r2SCAN+rVV10 gives Sc₂TeS (P6₃/mmc, No. 194) a near-Fermi-level density of states (DOS, window half-width ≈ 0.4 eV) of 0.386 states/eV per atom.
PBEsol predicts that a LaCoPdSb₂(110) slab (P4/nmm, No. 129) (6.8 Å film) has a near-Fermi-level density of states (DOS, window half-width ≈ 0.2 eV) of 0.842 states/eV per atom.
HSE06 gives a substitutional tin impurity at the aluminum site (site 3 of 3) in GaAlAs₂ (P3m1, No. 156) (1 in 9) a computed occupied-unoccupied gap of 0.000 eV and a largest local spin magnetic moment μ_spin of 0.126 μB.
r2SCAN predicts that neutral hydrogen at an interstitial site in Ti₆TaAlC₄ (P6̄m2, No. 187) (48-atom cell) has a maximum change in position of a host atom of 0.059 angstrom.
WC predicts that NiAs-type PtSn (P6₃/mmc, No. 194) has a near-Fermi-level density of states (DOS, window half-width ≈ 0.4 eV) of 0.352 states/eV per atom.
r2SCAN+D3(BJ)-ATM gives Si substituting for N (site 2 of 5) in Sc7InN8 (Pmmm) (1 in 16) (remark: doubtful) a total magnetization of the cell of 0.375 μB and a largest local spin magnetic moment μ_spin of 0.110 μB.
r2SCAN predicts that an InGaTe₃(010) slab (Cc, No. 9) (12.8 Å film) has a γ_surf of 0.3 J/m^2.
r2SCAN+SOC predicts that a substitutional bismuth impurity at the tungsten site in omega-WB₂ (1 in 16) has a near-Fermi-level density of states (DOS, window half-width ≈ 0.4 eV) of 0.274 states/eV per atom.
SOGGA11-X predicts that a substitutional lanthanum impurity at the yttrium site in y-Y₂Si₂O₇ (1 in 8) has a computed largest gap near E_F of 9.006 eV and a computed occupied-unoccupied gap of 9.006 eV.
vdW-DF-cx gives Ti substituting for V in VAgGa (P4/nmm) (1 in 8) a near-Fermi-level density of states (DOS, window half-width ≈ 0.4 eV) of 0.519 states/eV per atom.
PBEsol predicts that a substitutional lithium impurity at the cadmium site in CdZn₄Te₅ (Cm, No. 8) (1 in 5) has a computed largest gap near E_F of 1.169 eV and a computed occupied-unoccupied gap of 0.000 eV.
r2SCAN predicts that KMnTe₂ (I4̄m2, No. 119) has a near-Fermi-level density of states (DOS, window half-width ≈ 0.2 eV) of 0.384 states/eV per atom, a mean Fermi speed of 4.115 10⁵ m/s, a spin polarisation in the vicinity of the Fermi level of 99.46 % and a largest local spin magnetic moment μ_spin of 4.262 μB.
SCAN+rVV10 gives a substitutional silicon impurity at the antimony site in In₄P₂AsSb (P4̄m2, No. 115) (1 in 4) (remark: doubtful) a total magnetization of the cell of 0.332 μB and a largest local spin magnetic moment μ_spin of 0.102 μB.
HSE06 gives BaSrSi (Pnma) a volume of 36 Å^3/atom.
r2SCAN+D3(BJ) gives double perovskite La₂ZnIrO₆ a volume of 12 Å^3/atom.
PBEsol gives InGaAs₂ (P4/mmm, No. 123) a near-Fermi-level density of states (DOS, window half-width ≈ 0.4 eV) of 0.505 states/eV per atom and an alloy formation enthalpy from the Fm3̄m parent compounds InAs and GaAs of 40.41 meV atom⁻¹.